Within LAK + defect scattering theory, the Bi(Nb) defect in niobium metal (No. 229) is found to have a dρ_0/dc (c → 0) of 6.86 μΩ cm per at.%.
The K(i) defect in 2H-tungsten disulphide was studied in HSE06 + a hydrogenic model with r²SCAN's band mass (remark: a lower state may be missing; this method missed its lab check), where its E(+1/0) - E_VBM equals 1.51 eV and its E_CBM - E(+1/0) equals 0.08 eV.
Within RPBE//rev-vdW-DF2, the reaction Al(C2H5)(dmap)* → Al(dmap)* + C2H5* on Al-terminated θ-CuAl2(001) (dmap: 1-dimethylamino-2-propoxide) is found to have an intrinsic activation energy of the surface step, from the adsorbed reactant of 0.73 eV.
the first transition state in the aqueous cleavage of the Si-O bond of Si(OSiH3)(OH)2-OSiH3 (a cluster model of SiO2) by H2PO4⁻ (3 further explicit waters, etchant at 1 mol/L, associative path; at this point: Si-O forms) was studied in B3LYP-D4/C-PCM, where its Si–O(leaving group) distance equals 1.675 angstrom, its imag. freq. (abs. value) equals 98 cm⁻¹, its silicon–oxygen separation along the forming bond equals 2.165 angstrom and its angle θ between the incipient bond and the bond to the leaving group (LG) equals 85 degrees.
Within ωB97M-V//ωB97X-D3(BJ), the gas-phase oxidative addition Ir(C2H4)Cp + CH3CH2I → Ir(C2H4)(C2H5)CpI (remark: this method missed its lab check on transition metals' reaction enthalpies) is found to have an enthalpy change of the reaction at 298 K of -203.3 kJ/mol, a free enthalpy of reaction Δ_rG at 100 °C and 1 bar of -130.8 kJ/mol, a free enthalpy of reaction Δ_rG at 200 °C and 1 bar of -111.2 kJ/mol, a free enthalpy of reaction Δ_rG at 300 °C and 1 bar of -91.7 kJ/mol and a free enthalpy of reaction Δ_rG at 400 °C and 1 bar of -72.3 kJ/mol.
Within RPBE//rev-vdW-DF2, the reaction MoHO2I* + H* → MoO2I* + H2* on Mo(110) (remark: only an estimate, as no saddle converged) is found to have a transition-state energy relative to the separately adsorbed reactants of 1.27 eV.
Within PBEsol, pseudomorphic Os/Rh(110) (remark: the same calculation in r2SCAN+rVV10 missed its lab check on wetting) is found to have a ΔE per atom for adding monolayer 1 from unstrained bulk metal (< 0 for wetting) of 0.78 eV, a differential formation energy per atom of monolayer 2 (reference: unstrained bulk metal) of -0.03 eV, a differential formation energy per atom of monolayer 3 (reference: unstrained bulk metal) of 0.24 eV, a surface energy change Δγ at 1 ML, with the film metal referenced to its bulk of 1.24 J m-2, a monolayer binding energy per adatom, relative to atoms in vacuum, for the first ML (> 0 if bound) of 8.68 eV and an E_buried − E_overlayer per film atom, for the first monolayer under the top substrate layer of -0.71 eV.
Chevrel Mo6LiSe8 (cell and coordinates from the r²SCAN meta-GGA) was studied in PBEsol + Boltzmann transport with a constant mean free path (remark: not checked against measurements), where its three-axis-averaged transverse orbital Δρ/ρ(0) at Bℓ = 100 T nm (ℓ the mean free path) equals 1.3 %, its three-axis-averaged transverse orbital Δρ/ρ(0) at Bℓ = 1000 T nm (ℓ the mean free path) equals 42 %, its longitudinal Lorentz-force magnetoresistance Δρ/ρ_0 (three-axis mean, B × mean free path = 100 T nm) equals 0.82 % and its longitudinal Lorentz-force magnetoresistance Δρ/ρ_0 (three-axis mean, B × mean free path = 1000 T nm) equals 21 %.
A C atom (in C4H8O; bonded to H, O and C, and to O of the surface) of reacted butanal (inserted into a surface Si-O bond) on a-SiO2 functionalized with OH at 4.1 groups/nm² (adsorbate coverage of 0.69 per nm²) was studied in PBEsol ΔSCF on r²SCAN+rVV10 geometries (remark: its lab check passed, but had no case like this; one small patch, and a learned potential made the glass; the surface is metastable, as it has a lower form; other products may be lower), where its carbon 1s ionisation energy referred to the adsorbate-free surface's vacuum level after calibration against a single measured line equals 293.91 eV.
Within ωB97M-V//ωB97X-D3(BJ), gaseous BMe3 (name: trimethylborane) is found to have a C 2p character of the orbital vacated on vertical ionization of 64 %, a H 1s character of the orbital vacated on vertical ionization of 16 %, a B 2p character of the orbital vacated on vertical ionization of 16 % and an rms radius of the hole orbital for vertical ionization of 1.8 angstrom.
the gas-phase addition MoO2(acac)2 + H2O → MoO(acac)2(OH)2 (acac: acetylacetonate) was studied in transition-state theory with Eckart tunneling on ωB97M-V//ωB97X-D3(BJ) (remark: not checked against measurements; may be far slower at low pressure), where its decadic logarithm of the fraction of reactive collisions in the infinite-pressure limit at 100 °C equals -20.6, its decadic logarithm of the fraction of reactive collisions in the infinite-pressure limit at 200 °C equals -17.4, its decadic logarithm of the fraction of reactive collisions in the infinite-pressure limit at 300 °C equals -15.3 and its decadic logarithm of the fraction of reactive collisions in the infinite-pressure limit at 400 °C equals -13.8.
Within ωB97M-V//ωB97X-D3(BJ), the gas-phase dissociative ionization e⁻ + SnCl3(NiPr2) → SnCl2(NiPr2) + Cl⁺ + 2 e⁻ (remark: not checked against measurements) is found to have a 0 K thermochemical threshold energy of 16.34 eV.
Within LAK, breithauptite (nickel antimonide) (No. 194) (cell and coordinates from the r²SCAN meta-GGA) is found to have a ballistic conductance per unit area across the (0001) plane of 0.763 ×10¹⁵ S/m², a ballistic conductance per unit area across the (10-10) plane of 0.724 ×10¹⁵ S/m², a ballistic conductance per unit area across the (11-20) plane of 0.726 ×10¹⁵ S/m² and a ballistic conductance per unit area across the (10-11) plane of 0.703 ×10¹⁵ S/m².
Within r²SCAN+rVV10, the reaction Ni(PF3)* + PF3(g) → Ni(PF3)2* at the added Ni atom (originally bonded to 3 Ni) on adatom-bearing Ni(111) (1.30 nm² supercell) (remark: not checked against measurements; a state may be metastable) is found to have a reaction energy of ligand uptake of -1.86 eV.
Within rev-vdW-DF2//PBE0-D3(BJ), the gas-phase reaction CH3CH(CH3)NCHCHNH → CH3CHCH3 + NHCHCHN (remark: not checked against measurements) is found to have a reaction enthalpy Δ_rH at T = 298 K of 316.3 kJ/mol.
A surface Co atom (bonded to H and 9 Co, and to As of the adsorbate; 0.1 Å above the adsorbate-free surface's top heavy atom) beside reacted AsH3 (split into As (on Co) and 3 × H (on Co)) on pristine Co(0001) (adsorbate coverage of 1.19 per nm²) was studied in r²SCAN+rVV10 (remark: other products may be lower), where its cobalt–hydrogen bond length equals 1.74 angstrom, its minimum Co–Co bond length equals 2.46 angstrom, its upper end of the Co–Co bond-length range equals 2.50 angstrom and its Co–As bond length to the adsorbate equals 2.43 angstrom.
Within PBE0-D3(BJ)//ωB97X-D3(BJ), the gas-phase reaction HfCpCl3 + Si(OH)(OSiH3)3 → Hf(OSi(OSiH3)3)Cl3 + CpH (second reactant: a molecular model of a lone silanol; surface modeled: silica) (remark: not checked against measurements; another of the model's groups binds in the highest saddle, which may lie too low) is found to have a singlet TS enthalpy relative to isolated reactants (T = 298 K) of 39.4 kJ/mol.
gaseous MgMeCl⁻ (doublet, anion of: chloro(methyl)magnesium) was studied in ωB97X-D3(BJ), where its charge on the Mg atom from Hirshfeld population analysis (HPA) equals -0.01 e, its Hirshfeld partial charge on the methyl (Me) ligand equals -0.47 e, its charge on the Cl atom from Hirshfeld population analysis (HPA) equals -0.52 e, its Hirshfeld N_α − N_β for the Mg atom equals 0.83, its Hirshfeld spin population on CH₃ equals 0.12 and its Hirshfeld N_α − N_β for the Cl atom equals 0.05.
Within HSE06 on r²SCAN geometries, an O atom (neighbours Zn at 1.88 Å (which has 3 O), Zn at 1.98 Å (4 O), Zn at 2.05 Å (4 O), Zn at 2.12 Å (4 O); 2.34 Å from the defect) at an O vacancy (charge +2; the missing O was bonded to 2 In and 2 Zn; nearest metals Zn at 2.2 Å, In at 2.3 Å, In at 2.4 Å, Zn at 2.5 Å and Zn at 3.4 Å) in amorphous InGaZnO4 (remark: such values missed their lab check; a learned potential made the glass) is found to have a ¹⁷O quadrupole coupling C_Q (eQV_zz/h) of 2.11 MHz and an asymmetry η_Q of the quadrupole coupling tensor of 0.69.
MoF6 on an unpassivated Si0.5Ge0.5(100) film surface, buckled dimers, primitive (2×2) reconstruction (undissociated, 0.82 molecules/nm²) was studied in r²SCAN+rVV10 (remark: this method missed its lab check; partly dissociated, with a bond stretched by over 18%; the gap nearly closes, so it's sensitive to the cell and method; one random arrangement of the alloy), where its energy of adsorption, negative when adsorption is favorable equals -2.57 eV.
Within r²SCAN on r²SCAN+rVV10 geometries, the reaction Si-N + NH3 → Si-NH2 + H-N of one molecule with one Si-N bond in amorphous SiCN:H with a hydrogen content of 39 at.% (simulation cell Si36N22C28H54) (one representative bond, d(Si–N) = 1.72 Å, attacked Si bound to 3 N + 1 C, leaving N to 1 H + 2 Si, angles to the bond at N = 118°, 128°) (remark: not checked against measurements; the glass is a bond-switching model) is found to have a ΔE(free molecule + empty glass → pre-reaction complex) of 0.54 eV.
Within rev-vdW-DF2//r²SCAN+rVV10, H2Se adsorbed on Cl-terminated Si(100)-(2×1) with one Cl per dimer atom (undissociated, 0.85 molecules/nm²) (remark: not checked against measurements) is found to have an energy of adsorption, negative when adsorption is favorable of -0.15 eV.
A Zn atom (bonded to 4 O; to 5 O without the defect; 3.31 Å from the defect) at an O vacancy holding one H (charge -1; as H on metal; the missing O was bonded to 2 In and 2 Zn; nearest metals Zn at 1.9 Å, Zn at 2.0 Å, In at 2.2 Å, In at 2.4 Å and Zn at 3.3 Å) in amorphous In-Zn-O with In:Zn = 1:2 was studied in LAK on r²SCAN geometries (remark: such values missed their lab check; a learned potential made the glass; it may ionize in a larger cell; metals trap two of the electrons, and in HSE06 such forms are almost never as stable as charge +1), where its ⁶⁷Zn quadrupolar coupling constant C_Q equals -17.6 MHz.
Within r²SCAN, an H atom (neighbours Zn at 1.69 Å (which has 4 O), Zn at 1.70 Å (3 O); nearest O at 2.51 and 2.64 Å) at interstitial H (charge 0; as H on metal; nearest metals Zn at 1.7 Å, Zn at 1.7 Å, Zn at 2.6 Å, Zn at 2.8 Å and Zn at 3.1 Å) in non-crystalline In–Ga–Zn oxide with [In]:[Ga]:[Zn] = 2:1:3 (remark: a learned potential made the glass; this form is never the stable one in HSE06) is found to have a local s spin magnetization inside the PAW sphere of 0.092 electrons.
AlH(CH3)Cl adspecies on the Al termination of Al3Ta(110) was studied in rev-vdW-DF2 (remark: this method missed its lab check), where its E_ad (negative = bound) equals -2.00 eV and its formation energy referenced to solid Al and gas-phase CH4, HCl and H2 equals -2.03 eV.
the reaction Pt(CH2CHCH2)2(g) + SiH4(g) → PtSi(s) + 2 CH3CHCH2(g) + H2(g) was studied in rev-vdW-DF2 (remark: this method missed its lab check, putting depositions too far uphill), where its reaction energy (electronic) equals -3.43 eV, its Gibbs free energy of reaction at 200 °C and 1 bar partial pressure of each gas equals -4.09 eV, its Gibbs free energy of reaction at 300 °C and 1 bar partial pressure of each gas equals -4.25 eV and its Gibbs free energy of reaction at 400 °C and 1 bar partial pressure of each gas equals -4.41 eV.
Within LAK on r²SCAN geometries, an O atom (bonded to 4 In at 2.08 to 2.31 Å) in non-crystalline In–Ga–Zn oxide with [In]:[Ga]:[Zn] = 4:1:1 (pristine, quenched model 2) (remark: such values missed their lab check; a learned potential made the glass) is found to have a ¹⁷O quadrupole coupling C_Q (eQV_zz/h) of -1.67 MHz.
Aniline adsorbed on TiN(111), with a full layer of NH in the places of the next N (0.93 nm² cell) was studied in rev-vdW-DF2//r²SCAN+rVV10 (remark: not checked against measurements), where its adsorption energy for molecular (undissociated) adsorption, negative if favourable equals -0.50 eV.
An O atom (bonded to 4 In and 1 Zn at 2.04 to 2.53 Å) in amorphous In-Zn-O with In:Zn = 5:1 (pristine, quenched model 1) was studied in LAK on r²SCAN geometries (remark: such values missed their lab check; a learned potential made the glass), where its ¹⁷O quadrupole coupling C_Q (eQV_zz/h) equals 1.40 MHz.
adsorbed CH3F on bare Rh(111) (undissociated, 1.01 molecules/nm²) was studied in r²SCAN+rVV10 (remark: this method missed its lab check), where its energy of adsorption, negative when adsorption is favorable equals -0.38 eV.
Within r²SCAN+rVV10, the reaction Si-O + H2O → Si-OH + H-O of one molecule with one Si-O bond in a-Y2Si2O7 (at one 1.7 Å bond picked for a low product, with the attacked Si bonded to 4 O, and the leaving O to 2 Si and 1 Y at angles of 128° and 139° to the bond, at the transition state) (remark: a learned potential made the glass; other bonds change too; the highest of 3 saddles; the H passes by way of another atom) is found to have a net Bader charge of the silicon atom under attack of 3.20 e, an AIM charge on the departing oxygen atom of -1.56 e, a Bader charge on the O atom of the molecule of -1.45 e and a transferred-H Bader charge of 0.64 e.
A surface W atom (bonded to 10 W, and to Ru of the adsorbate; 0.1 Å above the adsorbate-free surface's top heavy atom) beside intact adsorbed RuCp2 on pristine W(110) (adsorbate coverage of 0.88 per nm²) was studied in r²SCAN on r²SCAN+rVV10 geometries (remark: partly dissociated, with a bond stretched by over 18%), where its net Bader charge of the tungsten atom in the ground state equals 0.06 e and its final-state Bader charge of W, including the core-hole charge equals -0.53 e.